Formula	Method	Valence band discontinuity ΔEv (positive if higher in the film) [eV]	Conduction band discontinuity ΔEc (positive if higher in the film) [eV]
bismuth ferrite (112̄0)/gallium arsenide (110) interface	r²SCAN+rVV10 with HSE06 band edges	-2.12	-0.0448
P63/mmc MnTe(11-20) on F-43m BP(110)	r²SCAN+rVV10 with HSE06 band edges	0.303	-0.583